DFT results

r2SCAN+rVV10 run on an NbOI2-type monolayer of NbOCl2, at -1% biaxial strain, relaxed from a polar start (remark: not checked against measurements) finished: σ^2D along the metal–oxygen chain axis (positive if tensile) = -1.30 N/m, 2D stress along the halogen-bridged axis (sign convention: tension > 0) = -0.81 N/m